First-principles data

Calculations on the Cr-Mn-Ir compound CrMn3Ir12 (P4/mmm) with r2SCAN yield a states at Fermi level with spin-orbit coupling of 0.81 per eV per atom and a cohesive energy with spin-orbit coupling of 5.86 eV/atom.

Calculations on Ag2SbTe5 (P-1) with r2SCAN+rVV10 yield a states at Fermi level with spin-orbit coupling of 0.32 per eV per atom.

With r2SCAN+rVV10, we obtain for La4PtSe2Te (P2/m) a states at Fermi level with spin-orbit coupling of 0.65 per eV per atom.

Calculations on Au7Bi2Ge (P-4m2) with r2SCAN yield a states at Fermi level with spin-orbit coupling of 0.42 per eV per atom.

Calculations on Sr8Rh3TaO16 (I-4) with r2SCAN yield a states at Fermi level with spin-orbit coupling of 0.26 per eV per atom.

With r2SCAN+rVV10, we obtain for the niobium telluride Nb3Te5 (P1) a states at Fermi level with spin-orbit coupling of 0.31 per eV per atom.

With r2SCAN, we obtain for AuZn2Sn (Cm) a states at Fermi level with spin-orbit coupling of 0.32 per eV per atom.

Calculations on the calcium gold germanide Ca2AuGe3 (Fddd) with r2SCAN yield a states at Fermi level with spin-orbit coupling of 0.16 per eV per atom.

Calculations on the Th-Ni-Cd compound ThNi4Cd (F-43m) with r2SCAN yield a states at Fermi level with spin-orbit coupling of 0.40 per eV per atom.

With r2SCAN+rVV10, we obtain for the In-Bi compound InBi3 (C222) a states at Fermi level with spin-orbit coupling of 0.47 per eV per atom.

With r2SCAN+rVV10, we obtain for MoSSe9Ta4 (R3m) a states at Fermi level with spin-orbit coupling of 0.45 per eV per atom.

Calculations on BrCl5Tl5 (C2/m) with r2SCAN+rVV10 yield a states at Fermi level with spin-orbit coupling of 0.31 per eV per atom.

With r2SCAN, we obtain for C3P3Ta4Zr2 (C2/c) a states at Fermi level with spin-orbit coupling of 0.23 per eV per atom and a cohesive energy with spin-orbit coupling of 7.18 eV/atom.

With r2SCAN, we obtain for the Pd-Pt-Au compound Pd3PtAu2 (Cmmm) a states at Fermi level with spin-orbit coupling of 1.05 per eV per atom.

Calculations on the yttrium iridium germanide Y2Ir3Ge (R-3m) with r2SCAN yield a states at Fermi level with spin-orbit coupling of 0.63 per eV per atom.

With r2SCAN, we obtain for the yttrium platinum aluminum germanide Y2Pt3AlGe4 (P-4m2) a states at Fermi level with spin-orbit coupling of 0.21 per eV per atom.

With r2SCAN, we obtain for ZnInSnS4 (Imma) a states at Fermi level with spin-orbit coupling of 0.28 per eV per atom.

With r2SCAN, we obtain for the platinum gold silicide Pt3AuSi6 (R-3m) a states at Fermi level with spin-orbit coupling of 0.17 per eV per atom.

Calculations on the Zr-Mn-Pt compound Zr3Mn2Pt (P4/mmm) with r2SCAN yield a states at Fermi level with spin-orbit coupling of 0.98 per eV per atom and a cohesive energy with spin-orbit coupling of 5.09 eV/atom.

With r2SCAN, we obtain for the Au-In-Bi compound Au8In2Bi (P-1) a states at Fermi level with spin-orbit coupling of 0.30 per eV per atom.

Calculations on the gold thallium antimonide AuTl5Sb2 (R-3m) with r2SCAN+rVV10 yield a states at Fermi level with spin-orbit coupling of 0.42 per eV per atom.

With r2SCAN, we obtain for Zr3IrZn2 (P-3m1) a states at Fermi level with spin-orbit coupling of 0.62 per eV per atom and a cohesive energy with spin-orbit coupling of 4.83 eV/atom.

With r2SCAN, we obtain for the Mg-Ti-Au compound Mg4TiAu5 (Pmmm) a states at Fermi level with spin-orbit coupling of 0.37 per eV per atom.

With r2SCAN, we obtain for Sc2Ni2Pt (P4/mbm) a states at Fermi level with spin-orbit coupling of 0.63 per eV per atom and a cohesive energy with spin-orbit coupling of 5.16 eV/atom.